Computed values

According to DFT-LDA, ordered Mg0.5Hg0.5Te [P-4m2] has a volume per atom of 32.9 Å3/atom.

According to r2SCAN meta-GGA, tetragonal PbTiO3 [P4mm] (+2% uniaxial strain along [100]) has a lowest q = 0 optical phonon frequency ν_opt (minus sign if imaginary) of 95.02 1/cm.

According to MACE-MPA-0 (machine-learned potential), TaVGe [P4/nmm] has an E_form of -0.36 eV per atom.

According to HSE06 hybrid DFT, stannite BeCu2SnS4 has a theoretical Eg of 1.29 eV.

According to GAM, Sr2ScSbO6 [C2/m] has an electron band mass of 0.62 m_e.

At the HSE06 hybrid DFT level, Rb2WOCl5 [I4mm] (-0.75% uniaxial strain along [001]) shows a theoretical Eg of 0.00 eV.

According to r2SCAN meta-GGA, LaNbSe4 [I4_1/a] has a harmonic mean of the directional hole effective masses of 0.945 m_e.

At the HSE06 hybrid DFT level, Cu2YGaS4 [I-4] (on the lattice of Cu2InGaS4) shows a theoretical smallest direct gap of 2.724 eV.

According to r2SCAN meta-GGA, LuCoBN [P4/nmm] has an electron-phonon resistivity at 300 K of 14.9 μΩ-cm.

According to rMS-RPBEl, β-NaFeO2-type magnesium silicon nitride has an E_form of -1.07 eV per atom.

At the TASK level, Cs3FBr2 [P-3m1] (remark: doubtful) shows a harmonic mean of the directional hole effective masses of 3.107 m_e.

According to revPBE0, LiIBr2 [P6_3/mmc] (-2% [1-100] uniaxial strain) has a theoretical smallest direct gap of 2.456 eV.